First-principles data

Within r²SCAN, SnSi5 (tin silicide) [Imm2, #44] is found to have a formation energy from the elements of 0.07 eV per atom.

MnFeSnSe3 (manganese iron tin selenide) [P4/nmm, #129] was studied in r2SCAN+rVV10, where its formation energy from the elements equals -0.42 eV per atom.

MnFe2O4 (manganese iron oxide) [R-3m, #166] was studied in r2SCAN+U+rVV10, where its formation energy from the elements equals -1.74 eV per atom. Experiment gives MnFe2O4 (spinel, Fd-3m) a formation enthalpy of -292.8 kcal/mol (298 K, galvanic cell EMF).

Within r²SCAN, TiCr2Ir3 intermetallic [P2/c, #13] is found to have a formation energy from the elements of -0.48 eV per atom.

Within r²SCAN, ScHf2N (scandium hafnium nitride) [C2/m, #12] is found to have a formation energy from the elements of -1.08 eV per atom.

Within r²SCAN, LaCoHf2N4 [P2/c] is found to have a formation energy from the elements of -1.26 eV per atom.

Within r2SCAN+U, LiMg8Mn2ScV3O15 [P1, #1] is found to have a formation energy from the elements of -2.75 eV per atom.

In4BiAs3 (indium bismuth arsenide) [I-42m, #121] was studied in r2SCAN+rVV10, where its formation energy from the elements equals -0.26 eV per atom.

Ca3YAlTi3O12 [P1, #1] was studied in B3LYP, where its formation energy from the elements equals -3.49 eV per atom.

Fe4CoBe2Si (iron cobalt beryllium silicide) [I4/mcm, #140] was studied in r²SCAN, where its formation energy from the elements equals -0.16 eV per atom.

Within r2SCAN+rVV10, Ni2·H2O [Cmm2, #35] is found to have a formation energy from the elements of -0.59 eV per atom.

Within r²SCAN, TbMn4Fe8 intermetallic [Fmm2, #42] is found to have a formation energy from the elements of 0.02 eV per atom.

Mg2Rh2O5 [Pbam] was studied in r²SCAN, where its formation energy from the elements equals -1.78 eV per atom.

Within r2SCAN+U, NiIrSbO6 [P4_2nm, #102] is found to have a formation energy from the elements of -1.30 eV per atom.

ScW2N5 (scandium tungsten nitride) [C2/c, #15] was studied in r²SCAN, where its formation energy from the elements equals -0.84 eV per atom.

BaVSe4 (barium vanadium selenide) [P31c, #159] (NSP calculation) was studied in r²SCAN, where its formation energy from the elements equals -1.22 eV per atom.